bare TiN(100), reaction Si2Cl6 → Si(SiCl3)Cl2* + Cl*, 1.16 nm² cell / optB88-vdW//r²SCAN+rVV10 (remark: not checked against measurements; the product is barely a minimum) / reaction energy from the separated reactants to the adsorbed products: -2.84 eV
pristine Mo(110), reaction [S]* + MoO2Cl2 → Cl* + [S]MoO2Cl* at a full inhibitor layer of hexanethiol (bound by HexSH → C6H13* + S* + ½ H2; 2.6 per nm²), slab cell with a surface area of 1.54 nm² / rev-vdW-DF2//r²SCAN+rVV10 (remark: not checked against measurements) / reaction energy from the separated reactants to the adsorbed products: -1.86 eV / net reaction energy with reactants and products at infinite separation: 3.71 eV
Al(CH3)2I* → Al(CH3)I* + CH3* on Cu(111) / r²SCAN+rVV10//rev-vdW-DF2 (remark: this method puts whole depositions too far uphill; a bond is so stretched that an adsorbate may be little more than its pieces) / ΔE of reaction with adsorbates at infinite separation: 0.25 eV
*CCHCHCHC(C)CHC → *CCHC(C)CHCHCC + *H over Ru(0001) / optB88-vdW//rev-vdW-DF2 (remark: not checked against measurements) / ΔE of reaction with adsorbates at infinite separation: 0.43 eV
formation of cyclo[CH(SiCl)CHCHCHCH]* and Cl* from cyclo[CH(SiCl2)CHCHCHCH]* on the CoSi(100) facet with Co/Si termination / optB88-vdW//rev-vdW-DF2 (remark: not checked against measurements) / ΔE of reaction with adsorbates at infinite separation: 0.07 eV
bare Ir(111), reaction OMe* + H* → MeOH (ligand's removal by adsorbed hydrogen; following MeOH → OMe* + H*), 1.02 nm² cell / r²SCAN+rVV10 (remark: not checked against measurements) / reaction energy with products at infinite separation: 0.50 eV / reaction energy with products still adsorbed: -0.34 eV / energy required to desorb the gaseous product: 0.84 eV
amorphous SiO2 with 4.1 OH/nm², reaction O-H* + SiPh(OMe)3 → O-SiPh(OMe)2* + MeOH (SiPh(OMe)3 = trimethoxy(phenyl)silane), slab cell with a surface area of 1.45 nm² / r²SCAN+rVV10 (remark: not checked against measurements; one patch of a glass that a learned potential made; the slab has a lower form) / reaction energy from the separated reactants to the adsorbed products: -1.46 eV / net reaction energy with reactants and products at infinite separation: -0.95 eV / energy of desorption of the volatile product: 0.52 eV
otherwise hydrogen-covered (0001) face of 4H-SiC with bilayer steps, reaction SiH2(g) → SiH2* (addition to dangling bonds; the Si atom bridges the two sites) at an atom of a step's edge and the lower terrace's nearest (bare C and bare Si), lateral cell area of 2.62 nm² / RPBE//r²SCAN+rVV10 (remark: not checked against measurements; a structure isn't fully relaxed) / E_rxn (product vs. separated reactants): -4.54 eV
W(CO)6* → W(CO)5* + CO* on W(110) / r²SCAN+rVV10//rev-vdW-DF2 (remark: this method puts whole depositions too far uphill) / ΔE of reaction with adsorbates at infinite separation: -6.64 eV
amorphous Al2O3 with 7.2 OH/nm², reaction O-H* + RuO4 → O-RuO3(OH)*, slab cell with a surface area of 1.11 nm² / HSE06-D3(BJ)//r²SCAN+rVV10 (remark: not checked against measurements; one patch of a glass that a learned potential made; other bonds change too; the slab has a lower form) / reaction energy from the separated reactants to the adsorbed products: 0.07 eV
the reaction MoO(NH3)* → Mo(NH3)* + O* on Mo/N-terminated β-Mo2N(001) / rev-vdW-DF2 (remark: this method puts whole depositions too far uphill) / ΔE of reaction with adsorbates at infinite separation: 0.82 eV
reaction Ti(C6H6)* → Ti* + C6H6* on Si-terminated C54-TiSi2(111) / rev-vdW-DF2 (remark: this method puts whole depositions too far uphill) / ΔE of reaction with adsorbates at infinite separation: 1.49 eV